DFT results

a single interstitial La atom in a-SiOCN:H with 11% H (q = 0, average of the lowest-energy sites of the cells) was studied in r2SCAN+rVV10 on r2SCAN geometries (remark: not checked against measurements; the glass is a bond-switching model; charge or spin leaves the guest in some cells), where its dissolution energy relative to bulk La equals -1.73 eV and its solution energy relative to a free lanthanum atom equals -5.94 eV.

an excess Na atom in non-crystalline Cu50Ta50 (seeded in the largest open-volume sites and relaxed, site-averaged) was studied in PBEsol on r2SCAN geometries (remark: not checked against measurements; a learned potential made the glass), where its dissolution energy relative to bulk Na equals 2.51 eV.

Within PBE0-D3(BJ) on r2SCAN+rVV10 geometries, one Ar atom in amorphous SiO2 of ordinary density, built by bond switching (at one cell's lowest site, centred 3.22 Å from the nearest atom of the undisturbed glass, closest contact Ar to O 3.24 Å) (remark: not checked against measurements; the glass is a bond-switching model) is found to have a solution energy (relative to the free gas, negative if bound) of -0.23 eV.

Within r2SCAN+rVV10 on r2SCAN geometries, an excess Fe atom in non-crystalline SiO2 (+1 charge state, Fermi level at the middle of the gap, averaged over supercells using the most stable site in each) (remark: not checked against measurements; a learned potential made the glass) is found to have a dissolution energy relative to bulk Fe of 2.78 eV and a solution energy relative to a free iron atom of -2.11 eV.

Within RPBE on rescaled r2SCAN geometries, interstitial Cl in RuAl [Pm-3m] (most stable site, Cl next to 2 Al and 4 Ru, Cl taken from Cl2 gas) (remark: not checked against measurements) is found to have an E_sol (no ZPE) of 4.94 eV and an energy of solution corrected for zero-point vibrations using r2SCAN frequencies of 5.00 eV.

One N2 molecule in carbon-bridged OSG (SiCOH) with bridging CH2:O = 1:3 (model Si32C16O48H32) (at the minimum-energy site of one simulation cell, centre 2.7 Å from the closest atom of the guest-free glass, closest contact N···H = 2.58 Å) was studied in rev-vdW-DF2 on r2SCAN+rVV10 geometries (remark: not checked against measurements; the glass is a bond-switching model), where its solution energy (relative to the free gas, negative if bound) equals -0.26 eV.

Substitutional copper on the vanadium site (Cu_V) in VN [#187] (chemical potentials bounded by the elemental phases or spontaneous vacancy formation, competing compounds not considered) was studied in RPBE on r2SCAN geometries (remark: not checked against measurements), where its solution energy of Cu under V-rich conditions, relative to bulk Cu equals 4.46 eV and its solution energy of Cu under N-rich conditions, relative to bulk Cu equals 2.51 eV.

Within DFT (r2SCAN), Cl trapped at a vacancy in Ir [Fm-3m] (Cl next to 9 Ir, including the vacancy's formation, Cl taken from HCl with release of H2) (remark: not checked against measurements) is found to have an E_sol (no ZPE) of 5.37 eV and an E_sol (with ZPE) of 5.36 eV.